Calculations on Mo(CO)6 adsorbed on a full inhibitor layer of ethanethiol (bound by EtSH → C2H5S* + ½ H2; 5.0 per nm²), less one molecule per cell, on bare TiN(100) (1.78 nm² cell) with r²SCAN+rVV10 (remark: not checked against measurements) yield a non-dissociative adsorption energy (negative if bound) of -0.72 eV.